{"formula": "(111)-oriented CoSi₂ with a bare surface ending in the atomic planes Si, Co, Si", "case": "C atom (bonded to H and 2 O) of intact adsorbed HCOOH, 0.91 nm⁻² coverage", "xc": "RPBE ΔSCF on r²SCAN+rVV10 geometries", "remark": "not checked against measurements; at best metastable, as a reacted form is lower", "EB(C 1s) + φ(adsorbate-free surface) − EB(C 1s of gaseous HCOOH, site bonded to H and 2 O) [eV]": -3.13}
{"formula": "clean Rh(111) surface", "case": "C atom (in C6H18N3Sn; bonded to 3 H and N; one of 6 alike) of reacted Sn(NMe2)4 (split into C6H18N3Sn (on Rh) and C2H6N (on Rh)), 1.01 nm⁻² coverage", "xc": "r²SCAN ΔSCF on r²SCAN+rVV10 geometries", "remark": "not checked against measurements; other products may be lower", "C 1s BE shift vs. C bonded to 3 H and N in Sn(NMe2)4(g) (WF of adsorbate-free surface added) [eV]": -0.65, "C 1s core-level shift in the initial-state approximation, referenced to C with 3 H and one N as bonded neighbors in gaseous Sn[N(CH3)2]4, with the pre-adsorption work function added [eV]": 1.77, "final-state (screening) part of the C 1s shift (relative to C bonded to 3 H and N in gaseous Sn(NMe2)4, after adding the adsorbate-free surface's work function) [eV]": -2.42}